PBEsol run on CaAuZn2Ga (Fmm2, No. 42) finished: density of states within about 0.4 eV of the Fermi level = 0.444 states/eV per atom, shear modulus (Hill average) = 17.69 GPa, Young's modulus (Hill average) = 49.11 GPa, Poisson's ratio (Hill average) = 0.388, longitudinal speed of sound in a polycrystal = 3.565 km/s, transverse speed of sound in a polycrystal = 1.523 km/s
PBEsol run on AgBSe2, film, in (110) orientation,, about 8 Å thick (on the ordered crystal's own axes), with S for the outermost Se finished: electron affinity = 3.81 eV
r2SCAN+rVV10+SOC run on LaFeIrSi2 (I-4m2, No. 119) finished: density of states within about 0.4 eV of the Fermi level = 0.500 states/eV per atom
vdW-DF3-opt1 run on LaRu2SiAs (I4mm, No. 107), neutral missing Ru atom, 25-atom cell finished: density of states within about 0.4 eV of the Fermi level = 0.508 states/eV per atom
PET-OMAD-S (machine-learned potential) run on Au6Si (R-3, No. 148) finished: volume = 16.7 Å³/atom
LDA run on calcium nitride chloride (P63/mmc, No. 194), (11-20) surface, 9.0 Å film (remark: doubtful: the result may owe much to the strain of another method's geometry) finished: computed smallest direct gap = 1.400 eV
HSE06 run on InGa3Al4Sb4As4 (P1, No. 1) finished: mean distance from Sb to its 4 nearest neighbours = 2.649 Å
r2SCAN run on Hf2Zn (I4/mmm), (100) surface, 8.0 Å film finished: density of states within about 0.2 eV of the Fermi level = 0.942 states/eV per atom
LDA run on Cu2InSn (Pmmn, No. 59), (001) surface, 14.2 Å film (remark: doubtful: it includes the strain energy of another functional's geometry) finished: surface energy = 1.00 J/m2
r2SCAN+D3(BJ) run on bridgmanite (magnesium metasilicate), substitutional Ge impurity at the Mg site, 1 in 8 finished: computed widest gap near the Fermi level = 4.449 eV, computed gap between filled and empty levels = 4.449 eV; vs observed: undoped MgSiO3 (enstatite, Pbca): band gap 8.8 eV (300 K, normal-incidence specular reflectance)
r2SCAN run on magnesium indium selenide (I-4, No. 82), substitutional Hg impurity at the In site (site 1 of 2), 1 in 10 finished: lattice constant a = 5.891 Å, lattice constant c = 11.62 Å, mean distance from the doped site to its 4 nearest neighbours = 2.661 Å, change in volume per atom = -0.233 %
HSE06 run on LiCu2Si (Fm-3m, No. 225), (110) surface, 8.0 Å film finished: work function = 4.02 eV
PBEsol run on Mn3CoSi (P213, No. 198), (001) surface, 11.9 Å film (remark: doubtful) finished: largest spin moment on one atom = 3.249 μB
MS0 run on Rb2TiBr4I2 (C2/m, No. 12), (010) surface, 15.0 Å film finished: electron affinity = 4.52 eV
N12-SX run on tellurium trioxide (C2/m, No. 12), two-dimensional crystal, 3 layers finished: mean electron mass = 0.44 m_e
PBEsol run on Fe10Si (C2/m, No. 12), (100) surface, 5.0 Å film finished: work function = 4.21 eV